With PBEsol, we obtain for a single Co adatom on Ti(0001) under 1.5% of biaxial tension (remark: functionals disagree on its spin) a d_min(adatom–Ti) at the saddle point of the lowest-energy hopping path of 2.19 Å, a Δz from the clean surface's topmost atom, at the saddle point of the hop with the lowest activation energy of 1.53 Å and a Hirshfeld spin moment (absolute value) of the diffusing adatom at the top of the lowest hopping barrier of 0.02 μ_B.